- hydroxylated α-cristobalite SiO2(101) (single silanols, 4.9 OH/nm²), band of the bend of CH bonded to two C and Ru (the 3rd highest in wavenumber of 3 such; 5 modes per cell) at the reacting site before the step O-Ru(EtCp)* + N2H4 → O-Ru(NHNH2)* + EtCpH (earlier: Ru(EtCp)(dmpd) binds at O-H and loses dmpd as Hdmpd; dmpd = 2,4-dimethylpentadienyl), 1.6 nm² cell: PBEsol (remark: not checked against measurements; another conformer than in r2SCAN+rVV10) IIR per cell (E ⊥ surface) 25 km/mol